Sc4Sb2PS [Cmmm] / r²SCAN / volume 22.1 Å³ per atom
BaI₄ [P-1] / SevenNet-l3i5 (machine-learned potential) / volume 52.1 Å³ per atom
Sn₃TiSSe₇ [P3m1], substitutional scandium on the titanium site (Sc_Ti), on 1 of 4 sublattice sites / BEEF-vdW (remark: doubtful) / substitution energy -0.97 eV
TiZrSi₂Se₂ [P4mm], neutral zirconium vacancy (V_Zr), 48 atoms per supercell / HSE / calculated gap between filled and empty levels 0.000 eV